Within DFT-r2SCAN, Mg4PtCu2 in R-3m is found to have a plasma frequency ωp of 5.91 eV, a root mean square (RMS) electron velocity on the Fermi surface of 7.98 ×10⁵ m/s, a ρλ of 12.1 ×10⁻¹⁶ Ω m², a min. plasma freq. of 5.21 eV, a maximum Drude plasma frequency of 6.23 eV and a ρλ product along the best axis of 11.2 ×10⁻¹⁶ Ω m². Within DFT-r2SCAN, ZnIr5Ti6 in C2/m is found to have a plasma frequency ωp of 2.43 eV, a root mean square (RMS) electron velocity on the Fermi surface of 2.89 ×10⁵ m/s, a ρλ of 25.5 ×10⁻¹⁶ Ω m², a min. plasma freq. of 1.94 eV, a maximum Drude plasma frequency of 2.87 eV and a ρλ product along the best axis of 18.7 ×10⁻¹⁶ Ω m².